Simulation summary

SnSiC2 (P63mc), (11-20) surface, 8.4 Å film / PBE0@PBE / calculated band gap 1.4 eV
Zn (Fm-3m), (001) surface, 3.8 Å film / PET-OMat-S (machine-learned potential) / surface energy 0.8 J/m2 [expt.: Zn (phase not stated): mean surface energy = 0.83 J/m² (at the melting point)]
MoSe<sub>2</sub> (molybdenum selenide), nanosheet / AM05 / electron affinity 3.8 eV
orthorhombic Hf1 O6 Pb1 Ru1 Sr1 (#47) / LDA / magnetic moment 0.0 μB/atom
hexagonal Ga<sub>2</sub>AlN<sub>3</sub> (gallium aluminum nitride) (#186), Pb replacing Ga (site 1 of 2), 1 in 12 / GGA-PBE / substitution energy 4.2 eV
Sn4MgCd3O8, sheet / WC (remark: doubtful) / ionization potential 5.1 eV
tetragonal S4 Te1 Zn5 (#119) / PET-OMat-S (machine-learned potential) / lowest optical phonon at the zone centre (negative if imaginary) 47.56 cm⁻¹
tetragonal AlAg intermetallic (#123) / EAM (force field) / elastic Debye temperature 277.9 K
Ge1 Sb2 Se1 Te3, neutral Se-on-Sb antisite (site 1 of 2) in a sheet, 28-atom cell / HSE03 (remark: doubtful) / net spin moment of the cell 0.500 μB / largest spin moment on one atom 0.067 μB
trigonal LiNbO<sub>3</sub>(11-20) surface, 10.1 Å film / LDA / electron affinity 4.2 eV [expt.: LiNbO3 (R3c): electron affinity = 1.5 eV]
rhombohedral Ba1 Cl1 P1 Sn1 (#160), nanosheet, 1 layer / LDA (remark: doubtful: it includes the strain energy of another functional's geometry) / formation energy -1.2 eV/atom
orthorhombic HfTaNb<sub>4</sub>N<sub>6</sub> (hafnium tantalum niobium nitride) (#38), neutral Nb vacancy (site 2 of 4), 24-atom cell / GGA-PBE / density of states within about 0.4 eV of the Fermi level 0.278 states/eV per atom
tetragonal Ba<sub>3</sub>SnO<sub>5</sub> (barium tin oxide) (#140) / r²SCAN / electron effective mass 0.46 m_e
alpha-Ti(11-20) surface, 10.3 Å film / AM05 / work function 3.2 eV [expt.: Ti (P63/mmc): work function = 4.33 eV (approximate)]
rhombohedral As1 Ga1 In1 Sb1(11-20) surface (#160), 8.8 Å film / LDA (remark: doubtful: it includes the strain energy of another functional's geometry) / surface energy 0.6 J/m2
β-cristobalite SiO2 (I-42d), (110) surface, 8.9 Å film / GGA-PBE / surface energy 1.9 J/m2 [expt.: SiO2 (amorphous): mean surface energy = 0.26 J/m² (siloxane (Si-O-Si) surface)]